monoclinic Rb2UBr4Cl2 (C2/m) was studied in r²SCAN+U, where its magnitude of the U spin magnetic moment with spin-orbit coupling equals 1.77 μ_B and its spin contribution to the total magnetic moment with SOC equals 1.90 μB per formula unit.

CsMgMn2I8 (R-3) was studied in r²SCAN+U+rVV10, where its magnitude of the Mn spin magnetic moment with spin-orbit coupling equals 4.44 μ_B and its spin contribution to the total magnetic moment with SOC equals 9.13 μB per formula unit.

Pd9CuAu2 (P4/mmm) was studied in r²SCAN, where its magnitude of the Pd spin magnetic moment with spin-orbit coupling equals 0.13 μ_B and its spin contribution to the total magnetic moment with SOC equals 1.18 μB per formula unit.

monoclinic Ba2Bi2CuMgF14 (C2/c) was studied in r²SCAN, where its magnitude of the Cu spin magnetic moment with spin-orbit coupling equals 0.77 μ_B and its spin contribution to the total magnetic moment with SOC equals 1.00 μB per formula unit.

monoclinic Na3CaPu2S6 (C2/m) was studied in r²SCAN, where its magnitude of the Pu spin magnetic moment with spin-orbit coupling equals 4.20 μ_B and its spin contribution to the total magnetic moment with SOC equals 8.69 μB per formula unit.

Within r²SCAN+rVV10, K2Zn2MnTe4 (C2/m) is found to have a magnitude of the Mn spin magnetic moment with spin-orbit coupling of 4.51 μ_B.

monoclinic Eu(OH)I (C2/m) was studied in r²SCAN, where its magnitude of the Eu spin magnetic moment with spin-orbit coupling equals 6.71 μ_B and its spin contribution to the total magnetic moment with SOC equals 6.98 μB per formula unit.

Within r²SCAN+U, cubic Ni3Sb4O6F6 (I-43m) is found to have a magnitude of the Ni spin magnetic moment with spin-orbit coupling of 1.72 μ_B.

Within r²SCAN, tetragonal Hf2MnCo (P4/mmm) is found to have a magnitude of the Mn spin magnetic moment with spin-orbit coupling of 0.46 μ_B, a magnitude of the Co spin magnetic moment with spin-orbit coupling of 1.17 μ_B and a spin contribution to the total magnetic moment with SOC of 0.28 μB per formula unit.

Within r²SCAN+rVV10, RbHgPuSe3 (Cmcm) is found to have a magnitude of the Pu spin magnetic moment with spin-orbit coupling of 4.69 μ_B and a spin contribution to the total magnetic moment with SOC of 4.86 μB per formula unit.

Ba2NiPt6P (R-3m) was studied in r²SCAN, where its magnitude of the Ni spin magnetic moment with spin-orbit coupling equals 0.76 μ_B and its spin contribution to the total magnetic moment with SOC equals 0.93 μB per formula unit.

Within r²SCAN+rVV10, monoclinic Cs3NaNp2Te6 (C2/m) is found to have a magnitude of the Np spin magnetic moment with spin-orbit coupling of 3.11 μ_B.

monoclinic La2CeNpN4 (P2/m) was studied in r²SCAN, where its magnitude of the Ce spin magnetic moment with spin-orbit coupling equals 0.48 μ_B and its magnitude of the Np spin magnetic moment with spin-orbit coupling equals 2.57 μ_B.

monoclinic KCaPu2Br8 (P2/m) was studied in r²SCAN+U, where its magnitude of the Pu spin magnetic moment with spin-orbit coupling equals 5.07 μ_B and its spin contribution to the total magnetic moment with SOC equals 10.73 μB per formula unit.

Within r²SCAN, tetragonal Mn2Rh5SnB2 (P4/mbm) is found to have a magnitude of the Mn spin magnetic moment with spin-orbit coupling of 4.22 μ_B.

Within r²SCAN, tetragonal Co2HfGa (P4/mmm) is found to have a magnitude of the Co spin magnetic moment with spin-orbit coupling of 0.83 μ_B, a magnitude of the Hf spin magnetic moment with spin-orbit coupling of 0.19 μ_B and a spin contribution to the total magnetic moment with SOC of 1.05 μB per formula unit.

Within r²SCAN, hexagonal AcFePdH6 (P-6m2) is found to have a magnitude of the Fe spin magnetic moment with spin-orbit coupling of 2.05 μ_B.

Within r²SCAN+rVV10, MnNbTe4 (P2/m) is found to have a magnitude of the Mn spin magnetic moment with spin-orbit coupling of 3.83 μ_B, a magnitude of the Nb spin magnetic moment with spin-orbit coupling of 0.70 μ_B and a spin contribution to the total magnetic moment with SOC of 4.24 μB per formula unit.

monoclinic LiBi2RuO6 (P2_1/c) was studied in r²SCAN, where its magnitude of the Ru spin magnetic moment with spin-orbit coupling equals 1.43 μ_B.

Within r²SCAN+U+rVV10, Tl2MgMnBr6 (P21/c) is found to have a magnitude of the Mn spin magnetic moment with spin-orbit coupling of 4.55 μ_B.

Within r²SCAN+rVV10, monoclinic Rb3Sr2NpS6 (C2/m) is found to have a magnitude of the Np spin magnetic moment with spin-orbit coupling of 2.20 μ_B.

Within r²SCAN, MnRuIr4 (Pmmm) is found to have a magnitude of the Mn spin magnetic moment with spin-orbit coupling of 3.39 μ_B.

Within r²SCAN+U, BaMn2CmO5 (P4/mmm) is found to have a magnitude of the Mn spin magnetic moment with spin-orbit coupling of 3.69 μ_B, a Cm spin moment magnitude (with SOC) of 6.32 μ_B and a spin contribution to the total magnetic moment with SOC of 6.80 μB per formula unit.

Within r²SCAN, monoclinic Na2Am(CO3)(PO4) (P2_1/m) is found to have a magnitude of the Am spin magnetic moment with spin-orbit coupling of 5.34 μ_B and a spin contribution to the total magnetic moment with SOC of 5.86 μB per formula unit.

Within r²SCAN, rhombohedral La3Ni2Pt7 (R-3m) is found to have a magnitude of the Ni spin magnetic moment with spin-orbit coupling of 0.57 μ_B and a spin contribution to the total magnetic moment with SOC of 1.26 μB per formula unit.

FePt3Cu2 (Cmmm) was studied in r²SCAN, where its magnitude of the Fe spin magnetic moment with spin-orbit coupling equals 3.45 μ_B and its magnitude of the Pt spin magnetic moment with spin-orbit coupling equals 0.12 μ_B.

Within r²SCAN+U, rhombohedral Cs2Cu3SnF12 (R-3m) is found to have a magnitude of the Cu spin magnetic moment with spin-orbit coupling of 0.80 μ_B.

monoclinic BaSr2Y2Cu2PtO10 (Cm) was studied in r²SCAN, where its magnitude of the Cu spin magnetic moment with spin-orbit coupling equals 0.62 μ_B.

Within r²SCAN+U, monoclinic HgCrPuO6 (C2/c) is found to have a magnitude of the Cr spin magnetic moment with spin-orbit coupling of 2.27 μ_B, a magnitude of the Pu spin magnetic moment with spin-orbit coupling of 1.36 μ_B and a spin contribution to the total magnetic moment with SOC of 3.93 μB per formula unit.

triclinic Li2AgUCl8 (P-1) was studied in r²SCAN+U, where its magnitude of the U spin magnetic moment with spin-orbit coupling equals 1.02 μ_B and its spin contribution to the total magnetic moment with SOC equals 0.93 μB per formula unit.

trigonal AcMgPuO6 (P312) was studied in r²SCAN+U, where its magnitude of the Pu spin magnetic moment with spin-orbit coupling equals 1.14 μ_B and its spin contribution to the total magnetic moment with SOC equals 0.97 μB per formula unit.

Within r²SCAN, orthorhombic RhAu5 (Amm2) is found to have a magnitude of the Rh spin magnetic moment with spin-orbit coupling of 0.83 μ_B.